crystal	space group	theory	result
Ta2Pd9Sn	P4/mmm	DFT-r2SCAN	nearest neighbours (Ta–Pd) 2.69 Å; nearest neighbours (Pd–Pd) 2.75 Å; nearest neighbours (Pd–Sn) 2.79 Å
Np3Hg2KCl12	C2/m	r2SCAN+U	nearest neighbours (Np–Cl) 2.53 Å; nearest neighbours (K–Cl) 3.04 Å; nearest neighbours (Hg–Hg) 3.32 Å
MgCrRh14	P4/mmm	DFT-r2SCAN	nearest neighbours (Rh–Rh) 2.66 Å; nearest neighbours (Cr–Rh) 2.69 Å; nearest neighbours (Mg–Rh) 2.69 Å
Cs8AuI3Br4	R-3m	r2SCAN+rVV10	nearest neighbours (Cs–Br) 3.61 Å; nearest neighbours (Cs–Au) 3.70 Å; nearest neighbours (Cs–I) 3.78 Å
GaIrNiV	I-4m2	DFT-r2SCAN	nearest neighbours (Ni–Ga) 2.60 Å; nearest neighbours (V–Ir) 2.60 Å; nearest neighbours (V–Ni) 2.60 Å
Au5Ag6	C2/m	DFT-r2SCAN	nearest neighbours (Ag–Ag) 2.81 Å; nearest neighbours (Au–Au) 2.81 Å; nearest neighbours (Ag–Au) 2.83 Å
Ti2I5Br	Amm2	r2SCAN+U+rVV10	nearest neighbours (Ti–Br) 2.60 Å; nearest neighbours (Ti–I) 2.81 Å
InZnF4	P1	DFT-r2SCAN	nearest neighbours (Zn–F) 1.90 Å; nearest neighbours (In–F) 2.10 Å
CaI2·2H2O	C2/m	r2SCAN+rVV10	nearest neighbours (O–H) 0.97 Å; nearest neighbours (Ca–O) 2.30 Å; nearest neighbours (H–I) 2.60 Å
AlPdAu2	Fmmm	DFT-r2SCAN	nearest neighbours (Pd–Al) 2.50 Å; nearest neighbours (Au–Al) 2.61 Å
Ir6Rh3Fe	P21/m	DFT-r2SCAN	nearest neighbours (Fe–Ir) 2.64 Å; nearest neighbours (Ir–Ir) 2.67 Å; nearest neighbours (Rh–Ir) 2.67 Å
TaPtBaO6	P312	DFT-r2SCAN	nearest neighbours (Pt–O) 1.99 Å; nearest neighbours (Ta–O) 1.99 Å; nearest neighbours (Ba–O) 2.70 Å
Zr5InSi3	P63/mcm	DFT-r2SCAN	nearest neighbours (Zr–Si) 2.73 Å; nearest neighbours (Zr–In) 2.84 Å; nearest neighbours (Zr–Zr) 2.87 Å
Cs2Th2SnTe6	C2/m	r2SCAN+rVV10	nearest neighbours (Th–Te) 3.13 Å; nearest neighbours (Sn–Te) 3.20 Å; nearest neighbours (Cs–Te) 3.81 Å
LaFr3Br6	P42/m	r2SCAN+rVV10	nearest neighbours (La–Br) 2.92 Å; nearest neighbours (Fr–Br) 3.63 Å
Hf2Pd2InSb	I-42d	DFT-r2SCAN	nearest neighbours (Pd–Sb) 2.72 Å; nearest neighbours (Hf–Pd) 2.73 Å; nearest neighbours (Pd–In) 2.76 Å